{"compound": "amorphous InGaZnO4 (cooled at 270 K/ps)", "system": "O atom (bonded to 1 In, 1 Ga and 1 Zn; 3.59 Å from the defect) at interstitial H (charge +1; as a hydroxyl; nearest metals Ga at 2.3 Å, Zn at 2.5 Å, Zn at 2.7 Å, In at 2.8 Å and In at 3.5 Å)", "method": "LAK on r2SCAN geometries", "remark": "such values missed their lab check; a learned potential made the glass; includes a lasting rearrangement of the glass", "C_Q(¹⁷O) [MHz]": 3.80}